Computed values

According to GAM, an YPtGa4(1 1 0) slab in Cmcm (8.1 Å thick film) (remark: doubtful: it includes the strain energy of another functional's geometry) has a surface energy σ of 1.09 J/m2.
According to DFT-HSE06, the (11-20) surface of RbScTe2 in P63/mmc (6.4 Å film) has a surface energy σ of 0.40 J/m2.
At the PET-OMat-S (machine-learned potential) level, the (110) surface of Mg2ScPd in F-43m (9.4 Å film) shows a surface energy σ of 0.80 J/m2.
At the DFT-HSE06 level, a MgSc2Hf(10-10) slab in R-3m (4.6 Å thick film) (remark: doubtful: it includes the strain energy of another functional's geometry) shows a surface energy σ of 1.40 J/m2.
At the DFT-r2SCAN level, a Tl2PdClBr3(0 1 0) slab in Amm2 (10.1 Å thick film) shows a surface energy σ of 0.18 J/m2.
According to DFT (LDA), the (100) surface of YNiGe2 in Cmcm (4.0 Å film) (remark: doubtful: it includes the strain energy of another functional's geometry) has a surface energy σ of 1.47 J/m2.
According to DFT-HSE06, the (010) surface of Ba2YS3 in C2/m (12.6 Å film) (remark: doubtful: it includes the strain energy of another functional's geometry) has a surface energy σ of 0.89 J/m2.
At the DFT-r2SCAN level, a Co4Pd(10-11) slab in R-3m (6.6 Å thick film) shows a surface energy σ of 2.17 J/m2.